Sb6S4Se2Te3 in Cm, sheet, 1 layer
functional: rVV10
direction-averaged hole mass m_h (harmonic mean): 0.356 m0

Cs2PdTe2 in Immm
functional: r²SCAN
direction-averaged hole mass m_h (harmonic mean): 0.792 m0

Al2GeO5 in #63
functional: r²SCAN
direction-averaged hole mass m_h (harmonic mean): 2.081 m0

CsMnInCl6 in P312
functional: PBEsol
remark: doubtful
direction-averaged hole mass m_h (harmonic mean): 4.591 m0

Mo4S3Te5 in Cm
functional: r²SCAN+rVV10
direction-averaged hole mass m_h (harmonic mean): 1.276 m0

BaMnAs2O8 in #12
functional: PBEsol
remark: not the ground state; doubtful
direction-averaged hole mass m_h (harmonic mean): 2.565 m0

ordered Mg0.5Zn0.25Hg0.25Se in #8
functional: HSE06
direction-averaged hole mass m_h (harmonic mean): 0.413 m0
formation energy referenced to the Cm phases of MgHgSe2 and MgZnSe2: 5.663 meV/atom

RbLi2AsCl6 in #148
functional: HSE06
direction-averaged hole mass m_h (harmonic mean): 4.406 m0

RbHgTlCl6 in #149
functional: OFR2
remark: doubtful
direction-averaged hole mass m_h (harmonic mean): 4.112 m0

UO2F2 in #166
functional: r²SCAN
direction-averaged hole mass m_h (harmonic mean): 4.082 m0

RhTaO4 in P2/c
functional: r²SCAN
direction-averaged hole mass m_h (harmonic mean): 1.577 m0

Mg5ZnS5Se in #146
functional: r²SCAN
direction-averaged hole mass m_h (harmonic mean): 0.721 m0
formation energy referenced to the R3 phases of Zn6S5Se and Mg6S5Se: 10.94 meV/atom

ordered SnS0.4Se1.6 in #12
functional: rev-vdW-DF2
direction-averaged hole mass m_h (harmonic mean): 0.617 m0

Ta2NbVO10 in Pm
functional: r²SCAN
direction-averaged hole mass m_h (harmonic mean): 1.268 m0

BiInSb2Se6 in #8, 2D sheet, 1 layer
functional: r²SCAN+D3(BJ)
direction-averaged hole mass m_h (harmonic mean): 0.820 m0

Ba2GeO2S2 in #11
functional: r²SCAN
remark: doubtful
direction-averaged hole mass m_h (harmonic mean): 1.101 m0